DFT results

vdW-DF-cx run on Ag2Sn in I4/mmm (remark: doubtful: it includes the strain energy of another functional's geometry) finished: ΔE_f = -0.01 eV atom⁻¹
vdW-DF3-opt1 run on PbLi₂GeS₂Se₂ in P2 (remark: doubtful: it includes the strain energy of another functional's geometry) finished: ΔE_f = -0.84 eV atom⁻¹
HSE06 run on Cu₂Ag₂Ba₂Se₃S in Cm finished: ΔE_f = -1.03 eV atom⁻¹
HSE06 run on Sn₅NiY₃ in P6̄2m (remark: doubtful: it includes the strain energy of another functional's geometry) finished: ΔE_f = -0.61 eV atom⁻¹
HSE06 run on Al₄Ga₄AsSb₇ in Cm finished: ΔE_f = -0.29 eV atom⁻¹
SevenNet-l3i5 (machine-learned potential) run on RuTiSr₄O₈ in Cmmm finished: ΔE_f = -2.57 eV atom⁻¹
r²SCAN run on Cs₂GeBr₄ClI in I4mm finished: ΔE_f = -1.39 eV atom⁻¹
r²SCAN run on SnSc₂S₄ in P4/mmm finished: ΔE_f = -1.43 eV atom⁻¹
HSE06 run on Hg₈SeTe₇ in P4̄2m (remark: doubtful: it includes the strain energy of another functional's geometry) finished: ΔE_f = -0.27 eV atom⁻¹
vdW-DF-C09 run on Ir₂Y₅O₁₂ in C2/m (remark: doubtful: it includes the strain energy of another functional's geometry) finished: ΔE_f = -2.94 eV atom⁻¹
MS0 run on Sc₅O₂ in C2/c (remark: doubtful: it includes the strain energy of another functional's geometry) finished: ΔE_f = -1.73 eV atom⁻¹
PET-MAD-S 1.6 (machine-learned potential) run on RhNb in Pmma finished: ΔE_f = -0.44 eV atom⁻¹
PBEsol+D3(BJ) run on CdGePAs in Cc (remark: doubtful: it includes the strain energy of another functional's geometry) finished: ΔE_f = 0.00 eV atom⁻¹
WC run on nickel(III) phosphate in I4₁md (remark: doubtful: it includes the strain energy of another functional's geometry) finished: ΔE_f = -1.48 eV atom⁻¹
PBEsol run on Al₂GaB₂P₃N₂ in Imm2 finished: ΔE_f = -0.22 eV atom⁻¹
PBEsol run on Ag₈VTi₅ in Cmmm (remark: not the ground state) finished: ΔE_f = 0.04 eV atom⁻¹